## orthorhombic Ga5P3Se3 [Pmm2, No. 25], Se-on-Ga antisite defect, site 2h at 0.5 0.16 0.5
HSE results
remark: further charges may be stable
ε(+1/0) − Ev: 0.18 eV
Ec − ε(+1/0): 1.41 eV
ε(0/-1) − Ev: 0.35 eV
Ec − ε(0/-1): 1.24 eV